Q: What does GGA-PBEsol give for TiVRu2Si4 [P4/mmm] (on the lattice of TiVNi2Si4)?
A: The net magnetic moment is 0.08 μB/atom.